Calculated properties

At the r²SCAN+rVV10 with HSE06 band edges level, an AlGaN2 (010) [Pmc21] [wurtzite (10-10)]/Si2N2O (110) [Cmc21] junction shows a valence band step from Si2N2O to AlGaN2 of 0.438 eV and a conduction band step from Si2N2O to AlGaN2 of -1.82 eV.
At the r²SCAN+rVV10 with HSE06 band edges level, a BaMg2P2 (0001) [P-3m1]/Se (10-10) [P3121] junction shows a valence band step from Se to BaMg2P2 of 0.163 eV and a conduction band step from Se to BaMg2P2 of 0.345 eV.
At the r²SCAN+rVV10 with HSE06 band edges level, F-43m ZnTe(111)B on R-3m B(10-11) shows a valence band step from B to ZnTe of -0.298 eV and a conduction band step from B to ZnTe of -0.317 eV.
According to r²SCAN+rVV10 with HSE06 band edges, C2/c SrSiO3(10-1) on P21/c Ba3As14(001) has a valence band step from Ba3As14 to SrSiO3 of -2.53 eV and a conduction band step from Ba3As14 to SrSiO3 of 2.17 eV.